crystal; space group; theory; energy of mixing from SnSiO4 and SnGeO4 in the Cmmm structure [meV/atom]
ordered Sn0.5Si0.25Ge0.25O2; Immm; r2SCAN+rVV10; 3.187